- Au2ZnAgPd4In4 [Cm]: DFT (r2SCAN) Ag–neighbour distance averaged over the 14 closest atoms 3.048 Å, Zn–neighbour distance averaged over the 14 closest atoms 3.016 Å